Simulation summary

r2SCAN run on N segregated at the Σ5 (210)[001] symmetric tilt grain boundary in bcc W, one solute atom per 0.90 nm² (remark: not checked against measurements) finished: free-surface segregation energy from an interstitial site in bulk W (negative if bound), solute left where the cleavage finds it = -3.83 eV